Relaxed structures from a DFT study of Si on Hf's site next to a vacancy of O in HfSiO4 (I41/amd)

They can include metastable forms, forms that only their symmetry keeps from distorting, and reference structures, such as a clean host or a free molecule. Many lattices were held, and may come from another functional. Learned potentials proposed many of the starting structures, and made any amorphous part.

A supercell with the defect (29 Hf, 119 O and 31 Si atoms, charge +1, net moment 1 μB), relaxed in HSE06:
179
Lattice="9.8718 3.2906 8.9562 3.2906 -9.8718 -8.9562 -3.2906 9.8718 -8.9562" pbc="T T T"
O 0 0.407 -16.817
Si -0.001 1.605 -15.693
O 1.216 -1.656 -15.284
O 1.293 1.599 -14.763
Hf 3.223 1.656 -14.26
O 3.238 -0.415 -13.784
O 0.001 3.552 -12.985
Si 3.264 -1.619 -12.693
O 2.097 -4.923 -12.279
O 4.262 1.644 -12.31
O 1.715 1.753 -12.206
Si -0.001 2.085 -12.088
O 2.027 -1.592 -11.628
O 4.473 -1.627 -11.602
Si 3.318 -4.924 -11.197
Si 3.072 1.663 -11.206
Hf -0.005 5.054 -11.121
O -0.001 0.529 -10.871
O 6.523 0.43 -10.811
O 6.513 2.844 -10.809
O -0.002 2.905 -10.61
O 3.306 -6.139 -10.119
O 3.286 -3.707 -10.12
O 3.157 0.438 -10.135
O 3.166 2.863 -10.111
Hf 3.292 -8.231 -9.703
Hf 3.298 -1.643 -9.699
Si 6.542 1.636 -9.72
Hf 3.287 4.942 -9.7
Si -0.003 1.576 -9.602
O 5.363 -1.654 -9.297
O 1.204 -1.638 -9.275
O 5.353 4.935 -9.323
O -1.212 4.991 -9.267
O 1.206 4.991 -9.271
O 7.766 1.636 -8.65
O 5.384 -4.93 -8.625
O 1.21 1.58 -8.563
O 5.33 1.619 -8.643
O -1.213 8.235 -8.631
Hf 3.3 -4.981 -8.201
Si 6.576 -1.65 -8.211
Hf 3.288 1.64 -8.2
Si 6.562 4.925 -8.235
Si 0 4.954 -8.179
O 3.289 -7.043 -7.841
O 3.286 -2.894 -7.784
O 3.299 -0.455 -7.799
O 3.296 3.72 -7.796
O 3.308 6.148 -7.793
O 6.512 3.699 -7.175
O 6.53 6.146 -7.162
O 6.579 -2.862 -7.127
O 6.568 -0.438 -7.129
O 0.002 3.718 -7.128
O 0.01 6.158 -7.096
Hf 6.576 -4.938 -6.711
Si 3.287 -1.673 -6.716
Hf -0.003 1.64 -6.658
Hf 6.577 1.641 -6.733
Si 3.31 4.934 -6.708
Hf 0.004 8.24 -6.72
O 2.082 -5.054 -6.256
O 4.498 -5.046 -6.264
O 2.084 1.646 -6.288
O 4.511 1.635 -6.308
O 8.653 1.629 -6.336
O 2.078 8.221 -6.308
O 4.508 8.229 -6.303
O 8.577 4.881 -5.804
O 2.076 -1.668 -5.627
O 4.496 -1.673 -5.624
O 8.668 -1.627 -5.625
O 2.1 4.932 -5.621
O 4.521 4.932 -5.618
Si 9.869 1.663 -5.256
Hf 6.645 4.933 -5.303
Si 3.291 -5.086 -5.174
Hf 6.583 -1.643 -5.222
Si 3.306 1.642 -5.22
Hf 0.024 4.951 -5.207
Si 3.291 8.224 -5.228
O 6.543 -6.149 -4.818
O 6.569 -3.721 -4.811
O -0.003 0.431 -4.797
O 6.594 0.435 -4.813
O 0.001 2.862 -4.804
O 6.64 2.866 -4.834
O -0.001 7.028 -4.8
O 6.609 7.002 -4.814
O 3.288 -3.841 -4.118
O 9.861 -3.717 -4.139
O 3.302 0.423 -4.145
O 9.875 0.511 -4.106
O 3.328 2.857 -4.139
O 3.307 7.012 -4.14
O 3.264 9.437 -4.144
Hf 3.285 -1.648 -3.756
Si 6.557 -4.938 -3.732
Hf 9.884 -1.654 -3.738
Si 0.001 1.649 -3.717
Si 6.619 1.661 -3.746
Hf 3.357 4.937 -3.728
Si 6.59 8.212 -3.726
O 5.604 4.933 -3.352
O 1.195 -1.663 -3.333
O 5.367 -1.648 -3.322
O 7.805 -1.635 -3.32
O 1.251 4.945 -3.318
O 8.154 5.045 -3.249
O 7.77 -4.939 -2.652
O 1.224 1.655 -2.653
O 5.412 1.661 -2.657
O 7.856 1.694 -2.679
O 5.34 -4.937 -2.643
O 5.374 8.214 -2.646
O 7.809 8.216 -2.64
Hf 3.307 1.655 -2.251
Si 6.796 4.958 -2.251
Hf 3.285 8.225 -2.251
Hf 9.86 -4.94 -2.244
Si 6.586 -1.637 -2.242
Hf 9.877 1.581 -2.155
O 9.882 -2.854 -1.835
O 3.284 -2.813 -1.841
O 3.297 -0.413 -1.844
O 9.891 -0.438 -1.809
O 3.344 3.739 -1.845
O 3.332 6.149 -1.843
O 6.577 -2.85 -1.158
O 6.604 -0.414 -1.17
O 6.716 3.733 -1.18
O 6.696 6.156 -1.154
O 6.57 10.297 -1.172
Hf 6.581 1.661 -0.752
Si 3.314 4.943 -0.75
Si 9.885 -1.665 -0.73
Si 3.294 -1.602 -0.744
Hf 6.573 8.229 -0.738
O 11.067 -4.95 -0.355
O 2.098 1.655 -0.356
O 4.522 1.663 -0.37
O 8.674 1.656 -0.323
O 4.497 8.229 -0.34
O 4.512 -1.643 0.323
O 8.663 -1.642 0.334
O 4.53 4.95 0.321
O 11.095 -1.654 0.354
O 8.656 4.877 0.393
Hf 6.588 -1.643 0.746
Si 3.312 1.654 0.719
Hf 6.571 11.523 0.707
Si 9.873 1.637 0.783
Hf 6.576 4.937 0.757
O 6.576 0.438 1.153
O 6.559 2.86 1.154
O 6.585 7.015 1.166
O 6.575 9.441 1.151
O 3.356 0.428 1.782
O 9.874 0.414 1.842
O 3.346 2.874 1.792
O 9.867 2.845 1.862
Si 6.559 1.646 2.243
Si 6.587 8.237 2.241
Hf 9.877 -1.666 2.254
O 5.355 4.941 2.654
O 7.784 4.936 2.67
O 5.348 1.645 3.334
O 7.769 1.647 3.328
O 7.797 8.246 3.332
Hf 9.847 1.631 3.746
Si 6.564 4.937 3.738
O 9.873 -0.445 4.15
O 6.548 3.722 4.818
Hf 6.507 1.643 5.221
O 8.616 1.632 5.627
O 8.651 4.938 6.306
Si 9.843 1.635 6.697
O 9.858 2.852 7.766
